Simulation summary

Crystal  Symmetry  Functional  Result  experimental value
orthorhombic KAg3F6  Cmmm  DFT (r2SCAN)  ρ_calc 4.78 g/cm3; formation energy ΔE_cp relative to the most competing phases 22 meV/atom; energy of cohesion 3.11 eV atom⁻¹; electronic density of states at the Fermi level N(E_F) 0.14 per eV per atom  -
zinc-blende beryllium polonide  -  DFT (r2SCAN)  ρ_calc 7.16 g/cm3; formation energy ΔE_cp relative to the most competing phases -115 meV/atom; energy of cohesion 3.11 eV atom⁻¹  density = 7.3 g/cm³ (sphalerite)
rhombohedral Tb3ThC2  R-3m  optB86b-vdW  ρ_calc 8.84 g/cm3; formation energy ΔE_cp relative to the most competing phases 17 meV/atom; electronic density of states at the Fermi level N(E_F) 1.21 per eV per atom  -
beta′-molybdic anhydride  P2_1/c  r2SCAN+U  ρ_calc 4.47 g/cm3; formation energy ΔE_cp relative to the most competing phases -37 meV/atom  MoO3 (molybdite, orthorhombic, Pnma): density = 4.692 g/cm³ (294 K)
monoclinic FeCo3B4  Pm  DFT (r2SCAN)  ρ_calc 7.46 g/cm3; formation energy ΔE_cp relative to the most competing phases 26 meV/atom; energy of cohesion 5.71 eV atom⁻¹; electronic density of states at the Fermi level N(E_F) 0.27 per eV per atom  -
monoclinic elemental phosphorus (P)  C2/m  r2SCAN+rVV10  ρ_calc 1.99 g/cm3; formation energy ΔE_cp relative to the most competing phases 171 meV/atom; energy of cohesion 3.38 eV atom⁻¹  P (P4 molecular solid): density = 1.82 g/cm³ (298 K); P (white, I-43m): cohesive energy = 75.18 kcal/mol (enthalpy of atomisation at 298.15 K)
rhombohedral ordered PbTe0.5Se0.5  R-3m  DFT (r2SCAN)  ρ_calc 8.04 g/cm3; formation energy ΔE_cp relative to the most competing phases 9 meV/atom; energy of cohesion 3.19 eV atom⁻¹  -
triclinic Ca4Fe9O17  P1  r2SCAN+U  ρ_calc 4.36 g/cm3; formation energy ΔE_cp relative to the most competing phases 13 meV/atom  -
Mn7GaN2  P4/mmm  DFT (r2SCAN)  ρ_calc 6.43 g/cm3; formation energy ΔE_cp relative to the most competing phases 3 meV/atom; energy of cohesion 3.86 eV atom⁻¹; electronic density of states at the Fermi level N(E_F) 0.45 per eV per atom  -
monoclinic Sr3Ge4P6  P2_1/m  DFT (r2SCAN)  ρ_calc 3.96 g/cm3; formation energy ΔE_cp relative to the most competing phases 37 meV/atom; energy of cohesion 3.82 eV atom⁻¹  -
cubic Fe3Cu  Pm-3m  DFT (r2SCAN)  ρ_calc 8.08 g/cm3; formation energy ΔE_cp relative to the most competing phases 119 meV/atom; energy of cohesion 4.35 eV atom⁻¹; electronic density of states at the Fermi level N(E_F) 1.00 per eV per atom  -
cubic Sc3TiO6  Ia-3  DFT (r2SCAN)  ρ_calc 3.98 g/cm3; formation energy ΔE_cp relative to the most competing phases 15 meV/atom; energy of cohesion 7.05 eV atom⁻¹  -
tetragonal ordered BeTe0.5S0.5  I-42d  r2SCAN+rVV10  ρ_calc 4.09 g/cm3; formation energy ΔE_cp relative to the most competing phases 69 meV/atom; energy of cohesion 4.12 eV atom⁻¹  -
hexagonal common salt (NaCl)  P6_3/mmc  DFT (r2SCAN)  ρ_calc 1.80 g/cm3; formation energy ΔE_cp relative to the most competing phases 59 meV/atom; energy of cohesion 3.23 eV atom⁻¹  NaCl (Fm-3m): cohesive energy = 3.28 eV per atom; NaCl (halite, Fm-3m): density = 2.165 g/cm³ (298 K)
tetragonal AgHg2GaTe4  I-42m  r2SCAN+rVV10  ρ_calc 6.98 g/cm3; formation energy ΔE_cp relative to the most competing phases 3 meV/atom; energy of cohesion 2.44 eV atom⁻¹  -
orthorhombic dilithium cuprate (Li2CuO2)  Immm  r2SCAN+U  ρ_calc 3.74 g/cm3; formation energy ΔE_cp relative to the most competing phases -48 meV/atom  density = 3.68 g/cm³ (single crystal, X-ray diffraction)
rhombohedral Mg3NiO4  R-3m  r2SCAN+U  ρ_calc 4.39 g/cm3; formation energy ΔE_cp relative to the most competing phases 12 meV/atom  -
tetragonal CeRuGe5  I4/mcm  DFT (r2SCAN)  ρ_calc 7.72 g/cm3; formation energy ΔE_cp relative to the most competing phases 45 meV/atom; energy of cohesion 4.64 eV atom⁻¹; electronic density of states at the Fermi level N(E_F) 0.44 per eV per atom  -
hexagonal ordered Hf0.25Ti0.75  P6_3/mmc  DFT (r2SCAN)  ρ_calc 7.19 g/cm3; formation energy ΔE_cp relative to the most competing phases 44 meV/atom; energy of cohesion 5.07 eV atom⁻¹; electronic density of states at the Fermi level N(E_F) 0.88 per eV per atom  -
trigonal CaBeO2  P3_121  DFT (r2SCAN)  ρ_calc 3.21 g/cm3; formation energy ΔE_cp relative to the most competing phases 33 meV/atom; energy of cohesion 5.96 eV atom⁻¹  -
monoclinic NaInO  C2/m  DFT (r2SCAN)  ρ_calc 4.94 g/cm3; formation energy ΔE_cp relative to the most competing phases 100 meV/atom; energy of cohesion 3.35 eV atom⁻¹; electronic density of states at the Fermi level N(E_F) 0.09 per eV per atom  -
WZ indium monophosphide  -  DFT (r2SCAN)  ρ_calc 4.70 g/cm3; formation energy ΔE_cp relative to the most competing phases -277 meV/atom; energy of cohesion 3.27 eV atom⁻¹  InP (F-43m): density = 4.79 g/cm³ (theoretical density), cohesive energy = 3.48 eV per atom
tetragonal Ti5Tc4Cu  P4/mmm  DFT (r2SCAN)  ρ_calc 7.83 g/cm3; formation energy ΔE_cp relative to the most competing phases 17 meV/atom; energy of cohesion 5.71 eV atom⁻¹; electronic density of states at the Fermi level N(E_F) 0.83 per eV per atom  -
monoclinic AuAsS  P2_1/c  vdW-DF3-opt2  ρ_calc 7.38 g/cm3; formation energy ΔE_cp relative to the most competing phases 190 meV/atom  -
Mg2Cd2Te3Se  Cm  r2SCAN+rVV10  ρ_calc 4.75 g/cm3; formation energy ΔE_cp relative to the most competing phases 36 meV/atom; energy of cohesion 2.91 eV atom⁻¹  -
CaCu5  P6/mmm  DFT (r2SCAN)  ρ_calc 6.72 g/cm3; formation energy ΔE_cp relative to the most competing phases -30 meV/atom; energy of cohesion 3.71 eV atom⁻¹; electronic density of states at the Fermi level N(E_F) 0.38 per eV per atom  -
Co3Si  P63/mmc  DFT (PBEsol)  ρ_calc 8.42 g/cm3; formation energy ΔE_cp relative to the most competing phases 53 meV/atom; electronic density of states at the Fermi level N(E_F) 1.16 per eV per atom  -
monoclinic lithium pertechnetate (LiTcO4)  P2_1/c  r2SCAN+rVV10  ρ_calc 3.50 g/cm3; formation energy ΔE_cp relative to the most competing phases -158 meV/atom; energy of cohesion 5.08 eV atom⁻¹  -
orthorhombic CaAlSiO4(OH)  P2_12_12_1  DFT (r2SCAN)  ρ_calc 3.43 g/cm3; formation energy ΔE_cp relative to the most competing phases -1 meV/atom; energy of cohesion 5.93 eV atom⁻¹  density = 3.42 g/cm³ (vuagnatite, calculated from unit cell, X-ray density)
orthorhombic InAsO3  Pnma  DFT (r2SCAN)  ρ_calc 6.30 g/cm3; formation energy ΔE_cp relative to the most competing phases 43 meV/atom; energy of cohesion 4.27 eV atom⁻¹  -
monoclinic BaBOF3  P2_1/c  DFT (r2SCAN)  ρ_calc 4.72 g/cm3; formation energy ΔE_cp relative to the most competing phases -24 meV/atom; energy of cohesion 5.85 eV atom⁻¹  -
cubic Laves phase ZrCo2  -  DFT (r2SCAN)  ρ_calc 8.29 g/cm3; formation energy ΔE_cp relative to the most competing phases 34 meV/atom; energy of cohesion 5.26 eV atom⁻¹; electronic density of states at the Fermi level N(E_F) 0.63 per eV per atom  density = 8.46 g/cm³